Calculated properties

the gas-phase protolysis SiHI2N(CH3)2 + HI → SiI3N(CH3)2 + H2 was studied in ωB97X-D3(BJ), where its bond length r(Si–H) (reactant 1, reacting bond) equals 1.47 Å, its Mayer bond order (MBO) of the reactive Si–H bond in the first reactant equals 0.95, its q_Hirshfeld(Si) in the first reactant equals 0.29 e, its d(H–I) of the reacting bond in the second reactant equals 1.61 Å and its Mayer bond index for the H-I bond that reacts in the second reactant equals 0.99.
Within r2SCAN ΔSCF, an O atom (bonded to 3 Hf at 2.06 to 2.17 Å; 2.7 Å from the defect's centre; 4.7 Å into the monoclinic HfO2(010) from the electrode's outer plane) at Ti on Hf's site (2.9 Å into the monoclinic HfO2(010) from the electrode's outer plane) in a stack of O-enriched TiN(001)/monoclinic HfO₂(010)/TiN(001) heterostructure (O excess of 7.5 nm⁻²) (remark: atoms' shifts narrowly missed their lab check; one small model of the interface) is found to have an O 1s chemical shift relative to the same atom in the absence of the defect of -0.26 eV.
the decomposition of adsorbed SiH₂F to adsorbed SiH₂ and adsorbed F on silicon-terminated HfSi(210) (indexed with b < c < a) was studied in optB88-vdW//rev-vdW-DF2 (remark: the same calculation in rev-vdW-DF2 missed its lab check), where its transition-state energy relative to the adsorbed reactant equals 0.22 eV.
Within HSE06 on r2SCAN geometries, an O vacancy holding one H (charge 0; with one electron trapped on metals) in amorphous oxide with a metal composition of In:Ga:Zn = 4:1:1 (remark: not checked against measurements; a learned potential made the glass; such forms are almost never the stable ones; most sites may ionize in a larger cell; some sites aren't minima in HSE06; some sites ionize in HSE06; some sites have a separate and much higher structure than the next lower charge's) is found to have a square root of the second central moment of the full In, Ga and H EPR hyperfine pattern (mean over 10 sites) of 230.8 mT, a standard deviation σ of the entire electron paramagnetic resonance spectrum due to indium, gallium and hydrogen hyperfine splittings, smallest of 10 sites of 82.7 mT, a total In, Ga and H hyperfine broadening of the ESR signal (1σ), highest of 10 sites of 502.1 mT and a SD (1σ) of the rms width of the whole EPR hyperfine pattern (In, Ga and H nuclei, 10 sites) of 137.0 mT.
Sc at the Σ17 (410)[001] symmetric-tilt GB of fcc Cu (on Cu sites, solute coverage 3.79 atoms/nm²) was studied in r2SCAN, where its nearest-neighbour Sc–Cu spacing (minimum) equals 2.70 Å, its q_Bader(Sc solute) equals 1.63 e and its segregation-induced normal expansion of the grain boundary, relative to the undecorated boundary equals 0.18 Å.
a wurtzite ZnO(0001) slab between two MoSi₂(110) contacts held at equal potential (8 cation planes, tetragonal MoSi₂ under the strain needed to match the film, sharp single-domain model) was studied in r2SCAN+rVV10 (remark: not checked against measurements; the electrode is strained by up to 5.6%; carriers spilled into the film in r2SCAN+rVV10, so barriers and fields reflect a pinned band edge, not the interface), where its out-of-plane polarization at the film center normalized to the bulk value equals 103 %.
Within rev-vdW-DF2, SiCl4 adsorbed on Ni/Si-terminated NiSi(111) precovered with 1.7 CH2CHCH2 per nm² (1.16 nm² cell) is found to have an adsorbate net charge from Bader charge analysis of -0.05 e, an adsorbate-induced work function change of -0.02 eV and a highest unscaled harmonic adsorbate frequency ω_max of 588 cm^-1.
Within HSE06 on r2SCAN geometries, an In atom (bonded to 6 O; 2.66 Å from the defect) at an O vacancy (charge +2; the missing O was bonded to 3 In; nearest metals In at 2.7 Å, In at 2.7 Å, Ga at 2.8 Å, In at 2.9 Å and In at 3.2 Å) in a-InGaO (In:Ga = 1:1) (remark: such values missed their lab check, which had only other elements; a learned potential made the glass) is found to have a ¹¹⁵In nuclear quadrupole coupling constant (C_Q) of -408 MHz.
A Ta atom (in Cl4Ta; bonded to 4 Cl, and to 2 Co of the surface) of the adsorbed product of the step TaCl5 → TaCl4* + Cl* on clean (0001) surface of cobalt (surface coverage 1.19 nm⁻²) was studied in r2SCAN ΔSCF on r2SCAN+rVV10 geometries (remark: its lab check passed, but had no case like this; its calibration, in a metal, may not carry over; the product may have lower forms; about the mean of a spin-split line; less sure for a transition metal in a compound), where its binding energy of the Ta 4f7/2 photoemission line (zero at the Fermi level, calibrated using one measured line) equals 23.99 eV.
Within rev-vdW-DF2, 3-layer GaSe with stacking sequence AbbA-BccB-AbbA (stacking listed bottom to top, anions in uppercase) (remark: not checked against measurements; sensitive to the choice of valence shells) is found to have a layer-layer binding energy per vdW interface of 15.63 meV/Å^2.
the reaction Mo(CH2CHCH2)Cp(CO)* → Mo(CH2CHCH2)(Cp)* + CO* on Mo(321) was studied in harmonic transition-state theory on optB88-vdW//rev-vdW-DF2 (remark: the same calculation in rev-vdW-DF2 missed its lab check on barriers; an adsorbate's ring lies on the surface, and has nearly left its metal; the barrier may be too low, as DFT didn't follow the whole path), where its 200 °C forward rate constant, log10(k/s⁻¹) equals 6.4, its 300 °C forward rate constant, log10(k/s⁻¹) equals 7.6 and its 400 °C forward rate constant, log10(k/s⁻¹) equals 8.5.
a bilayer of SnSSe (S-Sn-Se from the bottom) in AbC BaC stacking (sites lettered from the bottom, anions in capitals) was studied in rev-vdW-DF2 (remark: not checked against measurements; sensitive to the choice of valence shells), where its total energy relative to the AbC AcB stacking equals -10.86 meV per unit cell and its vdW gap d_vdW (atomic plane to atomic plane) equals 2.874 Å.
Within r2SCAN on HSE06 geometries, a Ni atom occupying a Zr lattice site in m-O₂Zr (charge +2, spin 1, about C1 symmetry, nucleus: Zr with 7 O at 2.03 to 2.38 Å, 2.38 Å from the atom with the most spin) (remark: not checked against measurements; a lower, rearranged state exists) is found to have a quadrupole interaction constant eQV_zz/h for zirconium-91 of -49.3 MHz.
The etch step (*N)2SiF2 + HBr(g) → (*N)SiBrF2 + *NH (HBr breaking the Si-N back bond; once the site has reacted with 1 HF; the site also has a dative bond to *NH2) on β-Si₃N₄(0001) passivated by 6.0 NH₂ and 6.0 NH per nm² (simulation cell with a 1.50 nm² cross-section parallel to the surface) was studied in ωB97M-V//r2SCAN+rVV10 (remark: not checked against measurements; other bonds change too), where its ΔE_rxn (separated reactants → product, most favourable site found) equals -0.90 eV.
Within HSE06 on r2SCAN geometries, an H atom (neighbours Ga at 1.62 Å (which has 4 O), Ga at 1.80 Å (3 O); nearest O at 2.52 and 2.63 Å) at an O vacancy holding one H (charge 0; as H on metal; the missing O was bonded to 3 Ga and 1 Zn; nearest metals Ga at 1.6 Å, Ga at 1.9 Å, Ga at 2.0 Å, Zn at 2.6 Å and Ga at 3.5 Å) in a-GaZnO (Ga:Zn = 5:1) (remark: not checked against measurements; a learned potential made the glass; this form is never the stable one in HSE06) is found to have an isotropic part of the ¹H hyperfine tensor of 114 MHz, a ¹H hyperfine coupling tensor principal component (smallest in magnitude) of 104 MHz, an A_mid(¹H) (hyperfine principal value of intermediate magnitude) of 108 MHz and a largest-magnitude eigenvalue of the ¹H hyperfine matrix of 129 MHz.
a single Ir atom adsorbed at the B step edge (triangular microfacet) of Re(0001) was studied in r2SCAN+rVV10, where its d(Re)_min at the bottom of the step equals 2.57 Å, its Bader charge at the step's foot equals -0.68 e and its magnitude of the Hirshfeld spin moment at the step's foot equals 0.00 μB.
A loss peak (mostly the O-H stretch of weakly hydrogen-bonded OH bonded to Si) in the infrared difference spectrum (after less before, reacting groups only, field normal to the surface, 20 cm-1 line width) of the step O-HfBr3* + H2S → O-HfBr2(SH)* + HBr (earlier: HfBr4 binds at O-H and loses Br as HBr) on hydroxylated (101) face of α-cristobalite SiO₂ with 4.9 OH nm⁻² present as single silanols (cell covering 1.6 square nanometres) was studied in r2SCAN+rVV10 (remark: not checked against measurements; the product may have lower forms), where its IR intensity loss per cell (equivalent single line of the same peak height) equals 120 km/mol.
Within r2SCAN on HSE06 geometries, an Ag atom occupying an In lattice site in bixbyite In₂O₃ (charge +1, spin 1/2, on the In site with 6 O at a mean 2.18 Å, about Ci symmetry, nucleus: In with 6 O at 2.12 to 2.26 Å, 3.37 Å from the atom with the most spin, mean of 2 alike) (remark: the isotropic part lacks core polarization) is found to have a ¹¹⁵In isotropic hyperfine constant of -50.1 MHz and an axial component of the ¹¹⁵In hyperfine tensor, (A∥ − a_iso)/2 of 0.78 MHz.
The reaction Al* + 3 F* + 3 CH3SH(g) → Al vacancy + Al(SCH3)3(g) + 3 HF(g) at a top Al atom (originally bonded to 5 F) on α-AlF3(01-12) at its fivefold site (1.92 nm² cell) was studied in rev-vdW-DF2//r2SCAN+rVV10 (remark: r2SCAN+rVV10 missed its lab check on which materials etch), where its overall energy of reaction per atom etched equals 6.97 eV.
Within r2SCAN, a Ga atom (bonded to 4 O at 1.84 to 1.90 Å) in amorphous In-Ga oxide (In:Ga = 1:2) (defect-free, quenched sample 6) (remark: such values missed their lab check; a learned potential made the glass) is found to have a ⁷¹Ga quadrupolar coupling constant C_Q of 12.8 MHz and an electric-field-gradient (EFG) asymmetry η of 0.79.
As on the Ga site paired with a B atom occupying a Ga lattice site in ZB AsGa (charge state +2) was studied in r2SCAN, where its Bader partial charge q on one arsenic atom lying 4.3 Å from the defect center equals -0.42 e, its average Bader charge of 2 Ga atoms 4.4 Å from the defect center equals 0.67 e, its average Bader charge of 2 Ga atoms 5.2 Å from the defect center equals 0.67 e and its Bader partial charge q on one gallium atom lying 5.9 Å from the defect center equals 0.67 e.
A Fe atom occupying a Ga lattice site paired with an In atom occupying a Ga lattice site in β-Ga₂O₃ [C2/m] (charge 0, spin 5/2, on the Ga site with 6 O at a mean 2.00 Å and the Ga site with 6 O at a mean 2.00 Å, about C1 symmetry, nucleus: Ga with 4 O at 1.82 to 1.85 Å, 3.35 Å from the atom with the most spin) was studied in PBEsol on HSE06 geometries, where its e²qQ/h for ⁶⁹Ga equals 12.7 MHz and its net unpaired spin inside the atomic Voronoi polyhedron equals 0.011 electrons.
Within rev-vdW-DF2, scission of surface-bound Al(CH₃)₃ into surface-bound Al(CH₃)₂ and CH₃ on Pt(111) (remark: this method missed its lab check; a bond is so stretched that an adsorbate may be little more than its pieces; a reactant or product has no intact minimum; further bonds break past the saddle) is found to have a transition-state energy relative to the adsorbed reactant of 0.05 eV.
Within rev-vdW-DF2, the reaction Ru(C2H5)Cp(CO)2* → Ru(C2H5)(CO)2* + (Cp)* on Ru(10-15) precovered with 8.9 O per nm² (1.69 nm² of surface per periodic cell) (remark: this method missed its lab check on clean surfaces' barriers; the layer has a lower arrangement that the search missed; the layer rearranges into a higher form than its reference, and a lower one may exist; the search may have missed a lower arrangement of the layer; DFT didn't follow the whole path) is found to have a saddle-point energy with respect to the gaseous reactant of -0.15 eV.
the reaction NiCp(NO)* → Ni(Cp)* + NO* on Si-terminated NiSi2(111) precovered with 7.8 Cl per nm² (1.15 nm² of surface per periodic cell) was studied in r2SCAN+rVV10//rev-vdW-DF2 (remark: the same calculation in rev-vdW-DF2 missed its lab check on clean surfaces' barriers; the surface itself rearranges; the layer rearranges into a higher form than its reference, and a lower one may exist; only an estimate, as no saddle converged; it binds differently on the clean surface), where its ETS(covered) − ETS(clean), both relative to the gas phase equals 1.81 eV.
Within r2SCAN, a C atom occupying a S lattice site paired with a Re atom occupying a Mo lattice site in 2H-MoS₂ [P6₃/mmc] (2H polytype, at the measured lattice, charge +1, atom: Re with 1 C at 2.01 Å and 5 S at 2.39 to 2.40 Å, part of the defect) is found to have a QTAIM atomic charge of Re in the ground state of 1.04 e.
Within r2SCAN ΔSCF, the O atom (of those within 4 Å) whose 1s level changes most at an O vacancy (charge 0) in amorphous In-Ga-Zn oxide (In:Ga:Zn = 4:2:3) (remark: not checked against measurements; a learned potential made the glass; some sites may ionize in a larger cell; some sites include a lasting rearrangement of the glass) is found to have a mean O 1s core-level binding-energy shift over 23 sites (relative to the O mean in the defect-free film) of -0.21 eV, an O 1s BE shift vs. the defect-free film's O mean (lowest of 23 sites) of -0.91 eV, a ΔBE(O 1s) relative to the O mean in the defect-free film (max of 23 sites) of 0.36 eV, a 1-sigma scatter of the oxygen 1s core-electron binding energy shift (ΔCEBE) across 23 sites of 0.33 eV, an avg. ΔBE(O 1s) (3 sites bonded to 2 In + 1 Ga + 1 Zn, vs. mean O BE of the defect-free film) of -0.18 eV and an average O 1s BE shift for the 4 sites with 3 In and 1 Zn nearest neighbors (vs. the O mean in the defect-free film) of -0.13 eV.
Substitutional N paired with substitutional S in diamond cubic Si [Fd3̄m] (charge 0, spin 1/2, about C3v symmetry, nucleus: Si with 4 Si at 2.35 to 2.36 Å, 3.84 Å from the atom with the most spin, mean of 3 alike) was studied in DD-PBE0 on HSE06 geometries (remark: the cell is far too small for this state; sensitive to the k-mesh), where its net unpaired spin inside the atomic Voronoi polyhedron equals 0.007 electrons.
Within BEEF-vdW on rev-vdW-DF2 geometries, an ordered monolayer of the carboxylic acid C7H5F9O2 (R-COOH → RCOO* + ½ H2, R = 1H,1H,2H,2H-perfluorohexyl) on (111) face of bare iridium (remark: this kind of calculation missed its lab check) is found to have a molecular areal density of lowest energy per molecule (candidates 2.24, 2.62 and 3.14) of 3.14 molecules/nm².
an O vacancy near the interface of orthorhombic HfO2(100) on amorphous SiO2 (4.5 Å into the orthorhombic HfO2 from interface 2, at a site bonded to 3 Hf) was studied in HSE06 (remark: one site in one model), where its net spin magnetic moment in charge state -1 equals 1 μB, its closest Hf–Hf distance across the vacancy at charge -1 equals 3.39 Å and its highest Hirshfeld atomic spin density, on Hf, q = -1 equals 0.27 μB.
An O atom occupying a C lattice site paired with a Sc atom occupying a Si lattice site in 4H-CSi (hexagonal C site plus cubic (k) Si site, M(q = 0) = 1 μ_B, M(q = -1) = 0 μ_B) was studied in HSE06 (remark: such values missed their lab check), where its Franck–Condon relaxation energy in charge state 0 after a vertical transition from charge state -1 equals 0.66 eV, its Huang–Rhys factor in charge state 0, starting from the geometry of charge state -1 equals 16, its 1D effective phonon energy ħΩ, charge 0, 0/-1 CCD equals 38 meV, its Franck–Condon relaxation energy in charge state -1 after a vertical transition from charge state 0 equals 0.54 eV, its Huang–Rhys factor in charge state -1, starting from the geometry of charge state 0 equals 11 and its 1D effective phonon energy ħΩ, charge -1, 0/-1 CCD equals 45 meV.
Within binary-encounter-Bethe (BEB) theory on G0W0 levels//ωB97X-D3(BJ), gaseous InH(NEtMe) (name: (ethylmethylamido)hydridoindium) (remark: not checked against measurements) is found to have a total ionisation cross section σ_ion for 8 eV electrons of 0.0657 Å², a total ionisation cross section σ_ion for 10 eV electrons of 0.782 Å², a total ionisation cross section σ_ion for 12 eV electrons of 1.60 Å², a total ionisation cross section σ_ion for 15 eV electrons of 3.42 Å², a total ionisation cross section σ_ion for 20 eV electrons of 7.03 Å² and a total ionisation cross section σ_ion for 30 eV electrons of 12.1 Å².